DFT results

We ran r²SCAN on CuZnSeBr (Pmmn) and found that its electron effective mass m* is 0.18 m₀.
When intermetallic Sc2MoTc3 (P63/mmc, hexagonal) is calculated with r²SCAN, the density ρ is 7.76 g/cm^3, the E_hull (compound itself excluded from the hull) is -7 meV atom⁻¹, the cohesive energy per atom is 5.67 eV atom⁻¹ and the total DOS at the Fermi energy is 0.71 per eV per atom.
We ran r²SCAN on intermetallic Hf2Nb4Ag (I4/mmm, tetragonal) and found that its density ρ is 10.44 g/cm^3, its E_hull (compound itself excluded from the hull) is 38 meV atom⁻¹, its cohesive energy per atom is 5.91 eV atom⁻¹ and its total DOS at the Fermi energy is 1.12 per eV per atom.
When CrB-type ScSi is calculated with r²SCAN, for the best-conducting or the mean polarisation (remark: above a zero of ε1 at 1.55 eV that is too damped to count), the Epl of the lowest plasmon mode (best-conducting or average polarization) is 16.32 eV.
When CdOHF (Pmn21, orthorhombic) is calculated with r²SCAN, the electronic dielectric constant is 2.89, the wavenumber of the lowest optical phonon at the Γ point is 64 cm-1, the highest optical phonon frequency for q → 0 including the nonanalytic term is 3563 cm-1 and the mean polar phonon frequency is 178 cm-1.
When BaCaLu2F10 (barium calcium lutetium fluoride) (I4/mmm, tetragonal) is calculated with HSE, the computed band-gap energy is 9.05 eV.
We ran the Bethe-Salpeter equation (on r²SCAN's bands, from G0W0's gap) on P2O3S2 (R3, rhombohedral) (gap: G0W0) and found that its computed first bright exciton energy (based on the G0W0 gap) is 5.69 eV.
When intermetallic Mg2Pt5Zn3 (Cmmm, orthorhombic) is calculated with r²SCAN, the electrical resistivity at 300 K is 4.1 μΩ·cm.
When BaZnTh2N4 (P-3m1) is calculated with r²SCAN+rVV10 (remark: without LO-TO splitting), the top zone-centre optical mode is 782 cm-1.
We ran r²SCAN+rVV10 on CoPtO2 (cobalt platinum oxide) (R-3m, rhombohedral) and found that its hyperbolic bandwidth is 1.02 eV, its chroma in the L*a*b* color space is 3, its L* value is 73, its CIELAB a* is 3, its CIE 1976 colour parameter b* is -1 and its smallest principal value of ħω_p is 0.12 eV.
When intermetallic CaPt3Al2 (P6/mmm, hexagonal) is calculated with GGA-PBE, the density ρ is 10.43 g/cm^3, the E_hull (compound itself excluded from the hull) is -22 meV atom⁻¹, the cohesive energy per atom is 5.26 eV atom⁻¹ and the total DOS at the Fermi energy is 0.22 per eV per atom.
When SrNiCo2O6 (strontium nickel cobalt oxide) (P-31m, trigonal) (temperature: 300) is calculated with r²SCAN+U, the phonon thermal conductivity κph in the direction where it is highest, from the Boltzmann equation with r2SCAN at 300 K is 47.09 W m⁻¹ K⁻¹, the lowest directional κL at 300 K (r2SCAN) is 9.16 W m⁻¹ K⁻¹, the κL,max/κL,min (r2SCAN, 300 K) is 5.1, the mean κ_lat at 300 K with no phonon–isotope scattering (r2SCAN phonon BTE) is 35.52 W m⁻¹ K⁻¹, the average relative linewidth ⟨Γ/ω⟩ at 300 K from the r2SCAN phonon Boltzmann equation is 0.5 % and the thermal-conductivity-weighted median phonon mean free path at 300 K from r2SCAN BTE calculations is 37.7 nm.
When Cs2O2 (cesium oxide) (Cmce, orthorhombic) is calculated with GW (G₀W₀@r²SCAN), the computed band-gap energy is 3.84 eV.
We ran r²SCAN on Ca2PtI2 (calcium platinum iodide) (R-3m, rhombohedral) and found that its average volume per atom is 34.3 A^3/atom.
When La2UO6 (lanthanum uranium oxide) (P-3m1, trigonal) is calculated with r²SCAN (remark: without LO-TO splitting), the top zone-centre optical mode is 691 cm-1.
We ran r²SCAN+rVV10 on ScHgAsI2 (P3m1, trigonal) and found that its enthalpy of formation is -0.80 eV atom⁻¹.